Computed values

Compound  System  Theory  Remark  Result
a shorted capacitor of polar (Pca21) HfO2 (001) between Mo(110) electrodes  8 cation planes thick, bcc Mo strained to fit the film, abrupt single-domain model, polarization counted from cubic fluorite, with 1 O added for each outermost cation at its top interface, polarized toward the top interface, at the interface that the polarization points away from  r²SCAN+rVV10  not checked against measurements  areal density of contacts from the film's O to the electrode's Mo 19.1 per nm²; shortest length of contacts from the film's O to the electrode's Mo 2.07 Å; mean length of contacts from the film's O to the electrode's Mo 2.19 Å; areal density of contacts from the film's Hf to the electrode's Mo 28.0 per nm²; shortest length of contacts from the film's Hf to the electrode's Mo 2.93 Å; mean length of contacts from the film's Hf to the electrode's Mo 3.43 Å
a shorted capacitor of polar (Pca21) Hf0.5Zr0.5O2 (001) between Mo(110) electrodes  8 cation planes thick, ordered alloy, bcc Mo strained to fit the film, abrupt single-domain model, polarization counted from cubic fluorite, with Mg in place of all the outermost cations and 1 O removed for each outermost cation at its top interface, polarized away from the top interface, at the interface that the polarization points away from  r²SCAN+rVV10  not checked against measurements; the film became distorted at an interface; the film reconstructed here  areal density of contacts from the film's O to the electrode's Mo 11.4 per nm²; shortest length of contacts from the film's O to the electrode's Mo 2.07 Å; mean length of contacts from the film's O to the electrode's Mo 2.13 Å; areal density of contacts from the film's Mg to the electrode's Mo 16.4 per nm²; shortest length of contacts from the film's Mg to the electrode's Mo 2.97 Å; mean length of contacts from the film's Mg to the electrode's Mo 3.19 Å